DFT results

According to PET-OMAD-S (machine-learned potential), SrCd3Au4 (P3m1) has a bulk modulus of 60 GPa.